r2SCAN run on ordered Sb2Se0.5Te2.5 (P2/m, monoclinic), freestanding sheet, 2 monolayers finished: EA = 4.27 eV
PBEsol run on ordered Sc0.8Al0.2N (110) surface (C2/m, monoclinic), 8.8 Å thick film finished: EA = 2.61 eV